{"formula": "aqueous-phase [Pb(C₂H₄NO₂)(H₂O)₃]+", "case": "roughly square pyramidal, singlet, ligand bound by 1 amine N and 1 carboxyl O; ligand, in any protonation state: glycinate", "xc": "ωB97M-V/SMD//B3LYP-D4 with no outer waters", "WBI(Pb–O_carboxyl)": 0.32, "Wiberg bond order of the Pb–N(amine) bond": 0.38, "minimum lead–water Wiberg bond index": 0.17, "Pb–H₂O Wiberg bond order (highest value)": 0.20}